DFT results

## monoclinic HfO2 in P2_1/c, Ti-on-Hf substitution, charge +1, spin 1/2, about C1 symmetry, nucleus: O with 3 Hf at 2.03 to 2.15 Å, 2.73 Å from the atom with the most spin
DD-PBE0 on HSE06 geometries results
¹⁷O Fermi contact term: -6.72 MHz
¹⁷O dipolar hyperfine coupling T (A∥ = a_iso + 2T): -7.46 MHz
¹⁷O quadrupolar coupling constant C_Q: 0.84 MHz
atomic spin population (Voronoi partitioning): 0.042 electrons

## alpha-quartz SiO2 in P3_221, Ge-on-Si substitution complexed with an As-on-Si substitution, charge 0, spin 1/2, about C1 symmetry, nucleus: O with 1 Si at 1.63 Å and 1 As at 1.81 Å, 1.81 Å from the atom with the most spin
DD-PBE0 on HSE06 geometries results
remark: this charge is never the stable one
¹⁷O Fermi contact term: -112 MHz
¹⁷O dipolar hyperfine coupling T (A∥ = a_iso + 2T): -43.8 MHz
¹⁷O quadrupolar coupling constant C_Q: -6.32 MHz
atomic spin population (Voronoi partitioning): 0.244 electrons

## α-Al2O3 in R-3c, Ga-on-Al substitution, charge -1, spin 1/2, about C3 symmetry, nucleus: O with 3 Al at 1.80 to 1.91 Å and 1 Ga at 2.00 Å, 2.0 Å from the atom with the most spin, mean of 3 alike
r2SCAN on HSE06 geometries results
remark: this charge is never the stable one; in a test radical the isotropic part was over 25% off the all-electron value
¹⁷O Fermi contact term: -167 MHz
¹⁷O dipolar hyperfine coupling T (A∥ = a_iso + 2T): -16.2 MHz